SnPbSeS in P4/mmm, no. 123
functional: SevenNet-l3i5 (machine-learned potential)
ΔHf: -0.48 eV per atom

InGaS2, sheet, two layers, parallel, S over a hollow
functional: PBE+D3(BJ)
theoretical band-gap energy: 1.47 eV

HfSnGeSiO8 in Cmmm, 2 + 2 superlattice
functional: PBE0
theoretical band-gap energy: 4.59 eV

WMoCSi in P3m1, no. 156
functional: PET-OMat-S (machine-learned potential)
ΔHf: -0.09 eV per atom

ordered NiSe0.5S0.5 in P-3m1, no. 164, superlattice period 2 + 2
functional: DFT (PBE)
cell volume per atom: 14.5 Å³/atom

Sc4AlGaN6 in P4/mmm, 1 + 1 superlattice
functional: DFT (PBEsol)
cell volume per atom: 10.5 Å³/atom

HfTiO4 in P2/c, 2 + 2 superlattice
functional: DFT-LDA
mean separation ⟨d⟩ between titanium and its 6 closest neighbors: 1.952 angstrom
mean separation ⟨d⟩ between hafnium and its 6 closest neighbors: 2.044 angstrom

Zn4S2SeTe in Pm, no. 6
functional: DFT (PBE)
length of lattice vector a: 6.606 angstrom
unit-cell edge length b: 4.031 angstrom
c: 6.974 angstrom
D_calc: 4.759 g cm⁻³
mean NN distance: 2.417 angstrom
lattice angle β of the conventional cell: 90.05 degrees

ordered SnS1.5Te0.5 in C2, no. 5
functional: PBE0@PBE
theoretical band-gap energy: 3.01 eV

ordered AlSb0.5As0.5 in Pmc2_1, no. 26, superlattice period 1 + 1
functional: DFT (PBE)
mean separation ⟨d⟩ between arsenic and its 4 closest neighbors: 2.509 angstrom

InGaAl2P4 in P-4m2, no. 115, superlattice period 1 + 1
functional: HSE06@PBE
theoretical band-gap energy: 2.29 eV

AuInSe2, two-dimensional (2D) nanosheet
functional: PBE+D3(BJ)
remark: doubtful: the k-mesh, or the interpolation on it, may be too coarse
ionization potential (IP): 4.54 eV

InAlO3, sheet
functional: PBE+D3(BJ)
remark: doubtful
ionization potential (IP): 7.93 eV

indium(II) sulfide (InS), two-dimensional (2D) nanosheet, double layer, 180° relative rotation, S facing a hollow of the other layer
functional: PBE0@PBE
theoretical minimum direct energy gap: 2.738 eV

Sn2S2SeTe in P3m1, no. 156
functional: optB88-vdW
remark: doubtful: it includes the strain energy of another functional's geometry
ΔHf: -0.26 eV per atom

LaYBr3Cl3 in P3, no. 143, superlattice period 2 + 2
functional: MACE-MPA-0 (machine-learned potential)
Hill shear modulus: 8.32 GPa
Young's modulus (Voigt–Reuss–Hill average): 21.74 GPa